Computed values

1. hydroxylated α-cristobalite SiO2(101) (single silanols, 4.9 OH/nm²), Si atom (in Cl3H2HfO3Si; bonded to 3 O, and to O of the surface) of the adsorbed product of the step Si-O-H* + HfCl4 → Si-O-HfCl3* + HCl (earlier: SiCl4 binds at O-H and loses Cl as HCl, then H2O replaces the grafted group's Cl with OH, releasing HCl (three times)), coverage 0.61 per nm²: HSE06 ΔSCF on r2SCAN+rVV10 geometries (remark: not checked against measurements; the product may have lower forms) Si 2p3/2 binding energy shift relative to Si bonded to 4 Cl in gas-phase SiCl4 -1.97 eV
2. pristine Ru(0001), Si atom (in ClSi; bonded to Cl, and to 3 Ru of the surface) of reacted Si2Cl6 (split into ClSi (on Ru), 3 × Cl (on Ru) and Cl2Si (on Ru)), coverage 0.99 per nm²: RPBE ΔSCF on r2SCAN+rVV10 geometries (remark: not checked against measurements; other products may be lower) Si 2p3/2 CLS (reference: Si bonded to 3 Cl and Si in Si2Cl6 gas, adsorbate-free surface WF added) -4.23 eV
3. clean (110)-oriented NiAl surface, Si atom (bonded to H and N, and to 2 Ni of the surface) of intact adsorbed SiH3(NMe2), coverage 1.08 per nm²: PBEsol ΔSCF on r2SCAN+rVV10 geometries (remark: not checked against measurements) core-level Si 2p3/2 binding-energy shift (relative to Si bonded to 3 H and N in gaseous SiH3(NMe2), after adding the adsorbate-free surface's work function) -1.18 eV
4. bare AlN(10-10), Si atom (bonded to 3 C and N) of intact adsorbed SiMe3(NMe2), coverage 1.08 per nm²: r2SCAN ΔSCF on r2SCAN+rVV10 geometries (remark: not checked against measurements; at best metastable, as a reacted form is lower) Si 2p3/2 core-level shift relative to Si bonded to N and 3 C in gas-phase SiMe3(NMe2) 0.29 eV, initial-state part of the Si 2p3/2 shift (relative to Si bonded to N and 3 C in gaseous SiMe3(NMe2)) 1.41 eV, final-state (screening) part of the Si 2p3/2 shift (relative to Si bonded to N and 3 C in gaseous SiMe3(NMe2)) -1.12 eV
5. bare Ir(111), Si atom (in Cl3Si; bonded to 3 Cl, and to Ir of the surface) of reacted SiCl4 (split into Cl3Si (on Ir) and Cl (on Ir)), coverage 0.98 per nm²: RPBE ΔSCF on r2SCAN+rVV10 geometries (remark: not checked against measurements; other products may be lower) Si 2p3/2 binding energy shift relative to Si bonded to 4 Cl in gas-phase SiCl4, with the work function of the adsorbate-free surface added -3.25 eV
6. fluorinated monoclinic HfO2(-111), with 18.3 F per nm², Si atom (bonded to N and 3 C) of intact adsorbed SiMe3(NMe2), coverage 0.76 per nm²: r2SCAN ΔSCF on r2SCAN+rVV10 geometries (remark: not checked against measurements; the surface is metastable, as it has a lower form; a bond of the surface opens) Si 2p3/2 core-level shift relative to Si bonded to N and 3 C in gas-phase SiMe3(NMe2) 2.23 eV, initial-state part of the Si 2p3/2 shift (relative to Si bonded to N and 3 C in gaseous SiMe3(NMe2)) 3.06 eV, final-state (screening) part of the Si 2p3/2 shift (relative to Si bonded to N and 3 C in gaseous SiMe3(NMe2)) -0.83 eV
7. clean (0001) surface of β-Si3N4, Si atom (in Cl3Si; bonded to 3 Cl, and to N of the surface) of reacted SiCl4 (split into Cl3Si (on N and Si) and Cl (on Si)), coverage 0.67 per nm²: HSE06 ΔSCF on r2SCAN+rVV10 geometries (remark: not checked against measurements; the surface is metastable, as it has a lower form; other products may be lower) Si 2p3/2 binding energy shift relative to Si bonded to 4 Cl in gas-phase SiCl4 -0.91 eV
8. pristine Mo(110), Si atom (in SiH; bonded to H, and to 4 Mo of the surface) of reacted SiHCl3 (split into SiH (on Mo) and 3 × Cl (on Mo)), coverage 0.89 per nm²: PBEsol ΔSCF on r2SCAN+rVV10 geometries (remark: not checked against measurements; other products may be lower) vacuum-referenced Si 2p3/2 BE shift (WF of the adsorbate-free surface added) from Si coordinated to H and 3 Cl in SiHCl3 vapor -5.73 eV
9. pristine Rh(111), Si atom (bonded to O and 3 C) of intact adsorbed SiMe3(OMe), coverage 1.01 per nm²: RPBE ΔSCF on r2SCAN+rVV10 geometries (remark: not checked against measurements; the hole is probably overscreened in this small cell) core-level Si 2p3/2 binding-energy shift (relative to Si bonded to O and 3 C in gaseous SiMe3(OMe), after adding the adsorbate-free surface's work function) -0.21 eV
10. bare C54-phase TiSi2(001), Si atom (bonded to 3 H and N, and to Si and Ti of the surface) of intact adsorbed trisilylamine, coverage 0.64 per nm²: r2SCAN ΔSCF on r2SCAN+rVV10 geometries (remark: not checked against measurements; the thin slab distorts; the surface is metastable, as it has a lower form; at best metastable, as a reacted form is lower; a bond of the surface opens) ΔBE(Si 2p3/2) vs. Si bonded to 3 H and N in SiH3(NSi2H6)(g) (adsorbate-free surface work function added) -2.80 eV, initial-state part of the Si 2p3/2 shift (relative to Si bonded to 3 H and N in gaseous SiH3(NSi2H6), after adding the adsorbate-free surface's work function) 0.34 eV, final-state (screening) part of the Si 2p3/2 shift (relative to Si bonded to 3 H and N in gaseous SiH3(NSi2H6), after adding the adsorbate-free surface's work function) -3.14 eV
11. pristine Pd(111), Si atom (in C3H9Si; bonded to 3 C, and to Pd of the surface) of the adsorbed product of the step SiMe3(NMe2) → SiMe3* + NMe2*, coverage 0.95 per nm²: PBEsol ΔSCF on r2SCAN+rVV10 geometries (remark: not checked against measurements; the product may have lower forms) core-level Si 2p3/2 binding-energy shift (relative to Si bonded to N and 3 C in gaseous SiMe3(NMe2), after adding the adsorbate-free surface's work function) -1.15 eV
12. clean α-Al2O3(0001) surface, Si atom (bonded to 3 O of the surface) of reacted SiH2 (split into Si (on O) and 2 × H (on Al)), coverage 0.73 per nm²: HSE06 ΔSCF on r2SCAN+rVV10 geometries (remark: not checked against measurements; other products may be lower) Si 2p3/2 binding energy shift relative to Si bonded to 2 H in gas-phase SiH2 -1.86 eV